STi [#187], Mo substituting for Ti, 1/18 substitution by DFT (r2SCAN) → lattice constant a 3.267 Å, unit-cell edge length c 3.202 Å, average distance from the impurity site to the 6 nearest atoms 2.485 Å, change in cell volume per atom -0.248 %